DFT results

Compound, Space group, Method, Remark, Result, measured
Cu₄S₅Sn, "I4̄, tetragonal", r2SCAN meta-GGA, -, cell volume per atom 18.8 Å3/atom, -
ClCrSe, "Pnma, orthorhombic", DFT (PBE), -, D_calc 4.21 g/cm3; energy above the convex hull of competing phases 30 meV per atom; cohesive energy 3.51 eV atom⁻¹, -
KO₆TaU, "P4/nmm, tetragonal", r2SCAN meta-GGA, -, heat of formation -3.04 eV atom⁻¹, -
thiospinel MnS₄Sc₂, -, r2SCAN+rVV10, -, D_calc 3.07 g/cm3; energy above the convex hull of competing phases -14 meV per atom; cohesive energy 5.37 eV atom⁻¹, "density = 3.03 g/cm³ (spinel, X-ray density, X-ray diffraction)"
Ca₂Ga₃Mn₅, "I4/mmm, tetragonal", r2SCAN meta-GGA, the magnetic order is undecided, largest site-resolved magnetic moment 3.84 μ_B; Js 0.71 T; unsigned degree of spin polarisation at EF 14 %; energy of the lowest non-ferromagnetic order relative to the ferromagnetic state -95.5 meV per magnetic atom, -
Li₂S, "P6₃mc, hexagonal", HSE06 hybrid DFT, -, magnetic moment 0.00 Bohr magnetons per atom, -
Re2B3, P63/mmc, r2SCAN meta-GGA, -, heat of formation -0.41 eV atom⁻¹, -
In₆O₂₄W₅, "P2, monoclinic", r2SCAN meta-GGA, -, cell volume per atom 12.3 Å3/atom, -
CsRbH2, P4/mmm, HSE06 hybrid DFT, -, calculated electronic band gap 3.05 eV, -
Bi₂O₂S, "Pnnm, orthorhombic", rev-vdW-DF2, -, heat of formation -1.07 eV atom⁻¹, -
H₆LiMnTi, "F4̄3m, cubic", r2SCAN meta-GGA, -, heat of formation -0.32 eV atom⁻¹, -
Br₆Co₂Cr, "Pnnm, orthorhombic", r2SCAN+U+rVV10, -, largest altermagnetic band splitting 0.03 eV; average AM spin splitting 0.008 eV; stabilization energy of the best altermagnetic state over the best non-altermagnetic state 1.6 meV per magnetic atom, -
Ag₂MnTe₂, "Cc, monoclinic", r2SCAN meta-GGA, -, largest site-resolved magnetic moment 4.28 μ_B; Js 0.00 T; energy of the lowest non-ferromagnetic order relative to the ferromagnetic state -84.4 meV per magnetic atom, -
PtSSn, "Pca2₁, orthorhombic", vdW-DF3-opt2, -, D_calc 9.81 g/cm3; energy above the convex hull of competing phases -106 meV per atom, PtSSn (orthorhombic): density = 10.06 g/cm³ (X-ray density)
SbP2Se3Cl3, P31m, r2SCAN+rVV10, -, calculated electronic band gap 2.17 eV, -
O₂SeY₂, "P3̄m1, trigonal", r2SCAN meta-GGA, -, heat of formation -3.42 eV atom⁻¹, -
N₂Ti₃, "R3̄c, rhombohedral", r2SCAN meta-GGA, -, heat of formation -1.62 eV atom⁻¹, -
Fe₂Mo₂O₉, "Immm, orthorhombic", r2SCAN+U, -, cell volume per atom 22.7 Å3/atom, -
IrNdP, "I4₁md, tetragonal", DFT (PBEsol), -, Hubbard-I promotion energy of an f electron into empty conduction states 4.7 eV, -
La₃Mg, "Pm3̄m, cubic", r2SCAN meta-GGA, -, cell volume per atom 33.9 Å3/atom, -
Ra3AsI3, Pmmm, r2SCAN meta-GGA, -, magnetic moment 0.00 Bohr magnetons per atom, -
Ti6Sb2H, P-4m2, DFT (PBEsol), -, heat of formation -0.47 eV atom⁻¹, -
CuScS2, P3m1, HSEsol, -, magnetic moment 0.00 Bohr magnetons per atom, -
Eu₂NO₃P, "Cmc2₁, orthorhombic", r2SCAN+rVV10, -, magnetic moment 2.00 Bohr magnetons per atom, -